Simulation summary

compound, case, theory, remark, open-circuit longitudinal sound velocity along the c axis [km s⁻¹]
wurtzite-type GaN with zinc substituted on 16.7% and hafnium on 16.7% of the cation sites, "(0001) film, equibiaxial strain -2%, one SQS realization, cell contents Ga32Zn8Hf8N48", r2SCAN, not checked against measurements, 6.80
wurtzite-type AlN with gallium substituted on 12.5% and lanthanum on 12.5% of the cation sites, "fully relaxed, single Al36Ga6La6N48 SQS", r2SCAN, -, 8.70
wurtzite-type AlN with calcium substituted on 16.7% and hafnium on 16.7% of the cation sites, "(0001) film, equibiaxial strain -1%, one SQS realization, cell contents Al32Ca8Hf8N48", r2SCAN+rVV10, not checked against measurements, 7.48
wurtzite-structure GaN with 16.7% of its cation sites occupied by In, "(0001) film, equibiaxial strain -1%, one SQS realization, cell contents Ga40In8N48", LDA, not checked against measurements, 7.75
wurtzite-type AlN with magnesium substituted on 8.33% and hafnium on 8.33% of the cation sites, "(0001) film, equibiaxial strain +1%, one SQS realization, cell contents Al40Mg4Hf4N48", LDA, not checked against measurements, 8.75
wurtzite-type AlN with calcium substituted on 8.33% and tin on 8.33% of the cation sites, "fully relaxed, single Al40Ca4Sn4N48 SQS", r2SCAN, -, 9.61
wurtzite-type GaN with beryllium substituted on 12.5% and titanium on 12.5% of the cation sites, "fully relaxed, single Ga36Be6Ti6N48 SQS", PBEsol, not checked against measurements, 7.65
wurtzite-type AlN with lithium substituted on 8.33% and silicon on 16.7% of the cation sites, "fully relaxed, single Al36Si8Li4N48 SQS", r2SCAN+rVV10, -, 11.05